Computed values

1. Mg5Nb3N8 (R-3m): r2SCAN meta-GGA N(E_F) 0.18 per eV per atom
2. Sr2Mg3Pd2 (C2/m): r2SCAN meta-GGA N(E_F) 0.52 per eV per atom
3. Ti₅AgZn₄ (P4/mmm): r2SCAN meta-GGA N(E_F) 0.52 per eV per atom
4. AcTl₂O (P4/nmm): r²SCAN+rVV10 N(E_F) 0.29 per eV per atom
5. Ba₃MgSn (P2₁/c): r2SCAN meta-GGA N(E_F) 0.59 per eV per atom
6. NiPtZnAl (P4mm): r2SCAN meta-GGA N(E_F) 0.39 per eV per atom
7. LaYRhPt (Amm2): r2SCAN meta-GGA N(E_F) 0.54 per eV per atom
8. Ba₄CuZn₂Si₂₀ (Ama2): r2SCAN meta-GGA N(E_F) 0.18 per eV per atom
9. Sr₃Nb₂O₇ (I4/mmm): r2SCAN meta-GGA N(E_F) 0.21 per eV per atom
10. NiAsSe (Pca2₁): r2SCAN meta-GGA N(E_F) 0.54 per eV per atom
11. MgVCu₄Al₂ (P4/mmm): r2SCAN meta-GGA N(E_F) 0.30 per eV per atom
12. PdAu₁₄Sn (Amm2): r2SCAN meta-GGA N(E_F) 0.29 per eV per atom
13. Sr₁₀In₂N₃ (C2/m): r²SCAN+rVV10 N(E_F) 0.065 per eV per atom
14. Ag₃Zn₂Al₃ (P1̄): r2SCAN meta-GGA N(E_F) 0.25 per eV per atom
15. TiAuZn₆ (P4/mmm): r2SCAN meta-GGA N(E_F) 0.32 per eV per atom
16. Nb2FeRh9 (P4/mmm): r2SCAN meta-GGA N(E_F) 0.61 per eV per atom
17. Ta₄W₃ (I4/mmm): r2SCAN meta-GGA N(E_F) 0.82 per eV per atom
18. V3Te4 (C2/m): r2SCAN meta-GGA N(E_F) 0.60 per eV per atom
19. A15 V3Pt (Pm-3n): r2SCAN meta-GGA N(E_F) 1.03 per eV per atom
20. ordered Sn₀.₁₂₅Ge₀.₈₇₅ (P4̄3m): r2SCAN meta-GGA N(E_F) 0.006 per eV per atom
21. Li₂Eu₅O₈ (C2/m): r2SCAN meta-GGA N(E_F) 0.97 per eV per atom
22. MgPd₆In₈ (R3̄): r2SCAN meta-GGA N(E_F) 0.27 per eV per atom
23. Mg₂Co₃P (P6₃/mmc): r2SCAN meta-GGA N(E_F) 0.37 per eV per atom
24. Y3HfRu4 (R-3m): r2SCAN meta-GGA N(E_F) 0.54 per eV per atom
25. Y6Cu5 (Immm): r2SCAN meta-GGA N(E_F) 0.68 per eV per atom
26. Ca₂LaCu₄Si₄ (Immm): r2SCAN meta-GGA N(E_F) 0.41 per eV per atom
27. Ca₂ScO₃ (Immm): r2SCAN meta-GGA N(E_F) 0.28 per eV per atom
28. Ir₂B₃ (P6₃/mmc): r2SCAN meta-GGA N(E_F) 0.21 per eV per atom
29. Mg₁₄MnBi (P6̄m2): r2SCAN meta-GGA N(E_F) 0.42 per eV per atom
30. IrPt₂B₂ (C2/m): r2SCAN meta-GGA N(E_F) 0.28 per eV per atom
31. Au₇Al₃ (P6₃mc): r2SCAN meta-GGA N(E_F) 0.30 per eV per atom
32. MgHf₂C (R3̄m): r2SCAN meta-GGA N(E_F) 0.49 per eV per atom